- Al2GaO6Sc (R3), neutral scandium vacancy, 40-atom cell: PBEsol total magnetic moment per cell 3 μ_B, maximum site-projected spin moment 0.379 μ_B
- GaLaO4Sr (I4mm), silicon-on-gallium substitution, 1 in 5: revTPSS (remark: doubtful) total magnetic moment per cell 0.063 μ_B, maximum site-projected spin moment 0.008 μ_B
- ordered Ba0.5Sr0.5Zr0.5Ti0.5O3 (F-43m), neutral zirconium on the barium site, 40-atom cell: r2SCAN+D3(BJ)-ATM total magnetic moment per cell 2 μ_B, maximum site-projected spin moment 0.898 μ_B
- GaSb, neutral antimony on the gallium site, 32-atom cell: r2SCAN (remark: doubtful: the moment doesn't fit the electron count, so bands are partly filled on this k-mesh) total magnetic moment per cell 0.976 μ_B, maximum site-projected spin moment 0.064 μ_B
- Ge3Hf3N8 (Imm2), carbon-on-nitrogen substitution (next to 2 Ge and 2 Hf), 1 in 16: PBEsol total magnetic moment per cell 1 μ_B, maximum site-projected spin moment 0.327 μ_B
- ordered In0.5Ga0.5Te (P-6m2), chlorine-on-tellurium substitution (next to 3 Ga), 1 in 16: PBE+D3(BJ) (remark: doubtful) total magnetic moment per cell 0.102 μ_B, maximum site-projected spin moment 0.009 μ_B
- GaTe4V (P2/m), neutral tellurium vacancy (next to 2 Ga and 1 V), 24-atom cell: HSEsol total magnetic moment per cell 0.159 μ_B, maximum site-projected spin moment 1.891 μ_B
- M'-YTaO4 (P2/c), neutral Y vacancy, 24-atom cell: PBE total magnetic moment per cell 3 μ_B, maximum site-projected spin moment 0.428 μ_B
- Al2MnO4 spinel (Fd-3m), neutral aluminum vacancy, 28-atom cell: PBE (remark: doubtful) total magnetic moment per cell 0.002 μ_B, maximum site-projected spin moment 3.826 μ_B
- In2AlP2Sb (Imm2), neutral In vacancy (next to 4 P), 30-atom cell: AM05 (remark: doubtful) total magnetic moment per cell 0.325 μ_B, maximum site-projected spin moment 0.046 μ_B
- HLuS (P4/nmm), neutral hydrogen vacancy, 24-atom cell: WC (remark: doubtful: the moment doesn't fit the electron count, so bands are partly filled on this k-mesh) total magnetic moment per cell 0.784 μ_B, maximum site-projected spin moment 0.131 μ_B
- ordered In0.5Al0.5P0.5As0.5 (R3m), neutral arsenic vacancy (next to 3 Al and 1 In), 32-atom cell: r2SCAN+D3(BJ)-ATM (remark: doubtful) total magnetic moment per cell 0.926 μ_B